{"compound": "α-cristobalite SiO2(101) with 4.9 single silanols per nm²", "system": "reaction O-SiH3* + H2O2 → O-SiH2(OH)* + H2O (oxidant's insertion; following O-H* + SiH3(NiPr2) → O-SiH3* + HNiPr2; the grafted Si is bonded to one O of the surface), 1.63 nm² cell", "method": "RPBE//r²SCAN+rVV10", "remark": "not checked against measurements", "activation barrier relative to the adsorbed state [eV]": 0.72}
{"compound": "otherwise clean germanium (001)-(2×1) surface", "system": "reaction NH* → N* + H* (decomposition of an adsorbed fragment; the group's H moves to a surface Ge atom that is two bonds from its site) bridging the two atoms of one dimer (Ge and Ge), 2.56 nm² supercell", "method": "RPBE//r²SCAN+rVV10", "remark": "r2SCAN+rVV10 missed its lab check on barriers; a state with two lone dangling bonds may have a lower, spin-polarized form; other bonds change too; the forward barrier counts from a state in which a bond has already changed; the surface rearranged as it relaxed", "activation energy relative to the initial point of the path [eV]": 2.09, "reverse activation barrier Ea(rev) [eV]": 0.78}
{"compound": "hydroxylated anatase-phase TiO₂ (001), terminal OH site density 4.7 per nm²", "system": "reaction O-H* + Si2Cl6 → O-Si(SiCl3)Cl2* + HCl (first ligand exchange; SiCl3 = trichlorosilyl), 1.28 nm² supercell", "method": "rev-vdW-DF2//r²SCAN+rVV10", "remark": "r2SCAN+rVV10 missed its lab check on barriers; other bonds change too; the saddle may be that of another motion", "activation energy from an intermediate [eV]": 0.46, "TS energy vs. separated reactants [eV]": -0.02, "reverse activation energy from an intermediate [eV]": 0.47}
{"compound": "clean Si(111)-2×2 adatom surface", "system": "reaction Al(CH3)3(g) → Al(CH3)2* + CH3* (dissociative adsorption; Al(CH3)2 goes to the Si rest atom and CH3 to the Si adatom) at an adatom and the nearest rest atom (bare Si and bare Si), 1.54 nm² supercell", "method": "rev-vdW-DF2//r²SCAN+rVV10", "remark": "r2SCAN+rVV10 missed its lab check on barriers", "activation barrier relative to the adsorbed state [eV]": 0.23, "TS energy vs. separated reactants [eV]": -0.84, "reverse activation barrier Ea(rev) [eV]": 1.26}
{"compound": "β-phase Si₃N₄(0001) at coverages of 6.0 NH₂ nm⁻² and 6.0 NH nm⁻²", "system": "reaction Si-N-H* + Si2Cl6 → Si-N-Si(SiCl3)Cl2* + HCl (next cycle's ligand exchange; following N-H* + SiCl4 → N-SiCl3* + HCl and then N-SiCl3* + NH3 → N-SiCl2(NH2)* + HCl and then N-SiCl2(NH2)* + NH3 → N-SiCl(NH2)2* + HCl and then N-SiCl(NH2)2* + NH3 → N-Si(NH2)3* + HCl; the grafted Si is bonded to one NH of the surface; SiCl3 = trichlorosilyl), cell area 1.50 nm²", "method": "HSE06-D3(BJ)//r²SCAN+rVV10", "remark": "r2SCAN+rVV10 missed its lab check on barriers", "energy barrier relative to the adsorbed reactants [eV]": 0.39, "energy of the transition state with respect to the infinitely separated reactants [eV]": -0.77, "reverse barrier from the adsorbed products [eV]": 0.12, "overall kinetic barrier (largest E_later − E_earlier over all pairs of states, counting desorption) [eV]": 0.68}
{"compound": "OH/H-terminated Si₀.₅Ge₀.₅(100) (OH on Si and H on Ge in each dimer, alternating sides of the row)", "system": "etch step (*GeH)(*Si)2Si(OH) + H2O(g) + H2O(g) → (*Si)2Si(OH)2 + *GeH2 + H2O(g) (H2O breaking the Si-Ge dimer bond, with a second H2O as the proton's relay), silicon atom with starting bonds of 1.66 Å to oxygen, 2.35 and 2.36 Å to silicon and 2.47 Å to germanium, losing the 2.47 Å bond, 1.22 nm² simulation cell", "method": "HSE06-D3(BJ)//r²SCAN+rVV10 with a ωB97M-V cluster correction", "remark": "r2SCAN+rVV10 missed its lab check on barriers; one random arrangement of the alloy", "activation barrier relative to the adsorbed reactants [eV]": 1.18, "ETS (relative to separated reactants) [eV]": -0.06, "reverse barrier from the adsorbed products [eV]": 1.36}
{"compound": "clean InN(11-20)", "system": "reaction NH3(g) → NH2* + H* (dissociative adsorption; NH2 goes to the In atom and H to the N atom) at two bonded surface atoms (bare In and bare N), 1.40 nm² cell", "method": "ωB97M-V//r²SCAN+rVV10", "remark": "r2SCAN+rVV10 missed its lab check on barriers", "activation barrier relative to the adsorbed state [eV]": 1.30, "TS energy vs. separated reactants [eV]": -0.27, "reverse activation barrier Ea(rev) [eV]": 1.21}
{"compound": "a-HfO₂ (6.7 OH/nm²)", "system": "reaction O-TiCl3* + H2O → O-TiCl2(OH)* + HCl (co-reactant's ligand exchange; following O-H* + TiCl4 → O-TiCl3* + HCl; the grafted Ti is bonded to one O and one OH of the surface), cell area 1.19 nm²", "method": "RPBE//r²SCAN+rVV10", "remark": "r2SCAN+rVV10 missed its lab check on barriers; one patch of a glass that a learned potential made", "energy barrier relative to the adsorbed reactants [eV]": 0.40, "energy of the transition state with respect to the infinitely separated reactants [eV]": 0.21, "reverse barrier from the adsorbed products [eV]": 0.22, "overall kinetic barrier (largest E_later − E_earlier over all pairs of states, counting desorption) [eV]": 0.40}